| crystal | space group | system | method | largest single-site spin moment (m_max) [μ_B] | observed |
|---|---|---|---|---|---|
| MnNaO4Si | #62 | - | r²SCAN | 3.770 | - |
| C2Ni3Ta6V3 | #44 | - | PBE | 0.000 | - |
| FeCl2 | C2/m | on the lattice of MnCl2 | optB86b-vdW | 3.499 | unstrained FeCl2 (hexagonal, R-3m): ordered moment 4.4 μB (for Fe, neutron diffraction) |
| CaCo4O8Sr | #44 | - | PBE+U | 2.850 | - |
| CdMn2Te4Zn | #6 | - | PBE | 4.302 | - |
| CuF2 | - | two-dimensional structure, on the lattice of AgF2 | rSCAN | 0.755 | - |
| RbNiSiO4 | Pna21 | - | r²SCAN | 2.000 | - |
| INdO | #129 | - | r²SCAN | 2.712 | - |